Simulation summary

When Ca1 Pb5 in P4/mmm, #123 is calculated with DFT (r2SCAN), the volume is 30.3 Å³/atom.

We ran Slack's formula on r2SCAN's elastic constants on S6 Sc1 Ta3 in R32, #155 and found that its lattice thermal conductivity at 300 K by Slack's formula is 6.2 W/(m K).

When Mg2Fe3GeSi2N8 in P1 is calculated with DFT (r2SCAN), the lead of parallel spins over the best other order is -246 meV per magnetic atom.

We ran r2SCAN+rVV10 on Na3LiFeH6 in R-3c and found that its bulk modulus is 40 GPa.

We ran r2SCAN+U on Cm$_{7}$Mo$_{7}$O$_{30}$ in R$\bar{3}$, #148 and found that its volume is 12.6 Å³/atom.

We ran Meep, on r2SCAN on Ba1 Ge4 Ir4 in I4/m, #87 and found that its contrast of the mask's dense lines is 97.8 % and its mask's difference in best focus between two pitches is 5.6 nm.

When HfRu2Ir2Ga3 in R3m is calculated with r2SCAN+rVV10, with independent particles, the film's extinction coefficient k at 193 nm is 2.27, the film's refractive index n at 193 nm is 2.28 and the thickness for an optical density of 3 at 193 nm is 46 nm.

When a (100) slab of Ag5 F20 Ta3 in Cmm2, #35 is calculated with DFT (r2SCAN), the ionization energy is 6.99 eV.